β′-CuZn by PBEsol → density of states N(E) averaged over approximately EF ± 0.2 eV 0.244 states/eV per atom, average vF 12.89 10⁵ m/s, unscreened plasma energy averaged over polarisation directions 9.722 eV, direction-averaged resistivity scaling figure of merit (ρ0λ) 7.083 10⁻¹⁶ Ω m²